{"compound": "VMoN2", "space_group": "P4/mmm", "method": "PBE", "magnetic moment [μB/atom]": 0.1}
{"compound": "MnFePtNi", "space_group": "P4mm", "method": "r²SCAN", "magnetic moment [μB/atom]": 2.0}
{"compound": "NaNdO2", "space_group": "I41/amd", "method": "PBEsol+U", "remark": "not the ground state; doubtful: the cell isn't fully relaxed", "magnetic moment [μB/atom]": 0.8}
{"compound": "ScVZn2", "space_group": "P4/mmm", "method": "LDA", "magnetic moment [μB/atom]": 0.2}
{"compound": "Fe4MnC2As", "space_group": "I4/mcm", "method": "PBE", "magnetic moment [μB/atom]": 0.9}
{"compound": "chromite (FeCr2O4)", "method": "LDA", "magnetic moment [μB/atom]": 0.3, "experiment": "saturation moment per atom = 0.12 μB (spinel, 4 K)"}
{"compound": "FePtNi", "space_group": "P3m1", "method": "LDA", "magnetic moment [μB/atom]": 1.2}
{"compound": "MoTi2Se6", "space_group": "C2/m", "system": "in the unit cell of MoSn2Se6", "method": "HSEsol", "magnetic moment [μB/atom]": 0.2}
{"compound": "Gd3YO6", "space_group": "R-3", "method": "PBE+U", "magnetic moment [μB/atom]": 0.0}
{"compound": "Lu2VCrO6", "space_group": "P4/mmm", "system": "in the unit cell of Pr2VCrO6", "method": "TPSS", "magnetic moment [μB/atom]": 0.5}
{"compound": "Mn2Fe2PtNi3", "space_group": "Amm2", "system": "+1% uniaxial strain along [100], other dimensions held", "method": "PBEsol", "magnetic moment [μB/atom]": 1.8}
{"compound": "Ba2Mn2Sb3Bi", "space_group": "Immm", "system": "(001) in-plane biaxial strain of +3%, no out-of-plane cell relaxation", "method": "PBE", "magnetic moment [μB/atom]": 0.0}
{"compound": "CrNbO4", "space_group": "Cmcm", "system": "in the unit cell of CrVO4", "method": "r²SCAN", "magnetic moment [μB/atom]": 0.5}
{"compound": "HfZr2Cr", "space_group": "Pmmm", "system": "(010) in-plane biaxial strain of -3%, no out-of-plane cell relaxation", "method": "PBEsol", "magnetic moment [μB/atom]": 0.4}
{"compound": "LuMn4Cu3O12", "space_group": "Im-3", "method": "PBE+U", "magnetic moment [μB/atom]": 0.8}
{"compound": "LaBiFe2O6", "space_group": "R3", "system": "FM state", "method": "r²SCAN", "magnetic moment [μB/atom]": 1.0}